First-principles data

Q: What does DFT-PBEsol give for equiatomic iron-cobalt (Pm$\bar{3}$m) (under (112)[$\bar{1}$$\bar{1}$1] shear, all other stress components relaxed) (remark: not checked against measurements)?
A: The shear strain (engineering) at peak stress is 17.5 %.

Q: What does RPBE give for silicon carbide (P6$_3$mc) (6H phase, sheared along [1$\bar{1}$00] on (0001), remaining stresses zero) (remark: not checked against measurements; the crystal gives way abruptly)?
A: The shear strain (engineering) at peak stress is 26.2 %.

Q: What does RPBE give for beryllium (P6$_3$/mmc) (under (0001)[1$\bar{1}$00] shear, all other stress components relaxed) (remark: not checked against measurements)?
A: The shear strain (engineering) at peak stress is 14 %.

Q: What does DFT (r2SCAN) give for beryllium selenide (F$\bar{4}$3m) (under (111)[11$\bar{2}$] shear, all other stress components relaxed) (remark: not checked against measurements; another distortion may set in much earlier)?
A: The shear strain (engineering) at peak stress is 43.8 %.

Task: estimate the DFT-PBEsol result for boron arsenide (F$\bar{4}$3m) (under (111)[1$\bar{1}$0] shear, all other stress components relaxed) (remark: not checked against measurements).
Answer: shear strain (engineering) at peak stress 31.5 %

Task: estimate the DFT-PBEsol result for zirconium nitride (Fm$\bar{3}$m) (under (111)[1$\bar{1}$0] shear, all other stress components relaxed) (remark: not checked against measurements).
Answer: shear strain (engineering) at peak stress 24.5 %

Q: What does DFT (r2SCAN) give for MoSi2 (P6222) (C40 structure, in shear on (0001) along [01-10], other stresses relaxed) (remark: not checked against measurements; treated as a metal, though r2SCAN gives it a small gap)?
A: The shear strain (engineering) at peak stress is 22.3 %.

Q: What does RPBE give for indium oxide (Ia$\bar{3}$) (bixbyite structure, shear on (011) along [1$\bar{1}$1], other stress components relaxed) (remark: not checked against measurements; earlier instabilities weren't tested)?
A: The shear strain (engineering) at peak stress is 22 %.